DFT results

| crystal | space group | method | lowest optical phonon at the zone centre (negative if imaginary) [cm⁻¹] |
|---|---|---|---|
| Ni3Cu2Al | P-3m1, trigonal | EAM (force field) | 95.78 |
| Ta3W2Mo | P4/mmm | MACE-MPA-0 (machine-learned potential) | 70.63 |